DFT results

Crystal & Space group & System & Functional & Remark & Result \\
\hline
Y3MnAl3Pb2 & P-62m & - & r²SCAN & - & theoretical energy band gap 0.0 eV \\
NbMn3Ga2C2 & P3m1 & no spin & GGA-PBEsol & - & theoretical energy band gap 0.0 eV \\
C4H9As7 & P21/m & - & HSE06+D3(BJ) & doubtful & theoretical energy band gap 0.4 eV \\
Ge2Si2C & Imm2 & - & MACE-MPA-0 (machine-learned potential) & - & V/N 17 Å3/atom \\
ordered Mg0.5Hg0.5Se & C2/c & - & MACE-MPA-0+D3(BJ) (machine-learned potential) & - & ΔH_f -0.7 eV per atom \\
IrV5 & Cmmm & - & BEEF-vdW & - & V/N 13 Å3/atom \\
Mn2HfP2 & I4/mmm & - & HSE & - & theoretical energy band gap 0.0 eV \\
SnPdS & Pca21 & - & LAK & doubtful & hole eff. mass (directional harmonic avg.) 0.453 m0 \\